PBE gives NiCoTe₂ (P3̄m1) (under an applied pressure of 20 GPa) an average DOS within approximately ±0.2 eV of the Fermi level of 0.640 states/eV per atom and a mean Fermi speed of 3.801 10⁵ m/s.
PBE predicts that ZrHfPb₂O₆ (P4mm) (+1% biaxial strain parallel to (100)) (remark: doubtful) has a directionally averaged hole effective mass (harmonic mean) of 0.606 m0.
r2SCAN gives BaErPI₂ (P6̄m2) (under an applied pressure of 6 GPa) an average DOS within approximately ±0.2 eV of the Fermi level of 0.520 states/eV per atom, a spin polarization near the Fermi level of -75.28 % and a largest on-site spin moment of 2.843 μ_B.
PBE gives Li2PbTiO4 (I-4m2) (at 2 GPa) a (V − V0)/V0 of -1.746 %.
PBE+U predicts that CuMn₃F₈ (P2/m) has a calculated band gap Eg of 0.2 eV.
PBEsol gives CdMgSc₆C₂ (Fm3̄m) (-1.5% biaxial strain parallel to (001)) an average DOS within approximately ±0.2 eV of the Fermi level of 1.288 states/eV per atom, a strain energy of 2.875 meV atom⁻¹ and an average in-plane normal stress (+ tensile, − compressive) of -2.197 GPa.
PBEsol predicts that an atomically thin sheet of WTeSe (+2.25% in-plane biaxial strain) has a calculated Eg^dir of 1.192 eV.
PBEsol predicts that ZrSn3S8 (R-3m) (+1.5% biaxial strain in the (0001) plane) has a strain energy of 2.450 meV atom⁻¹ and an average in-plane normal stress (+ tensile, − compressive) of 1.299 GPa.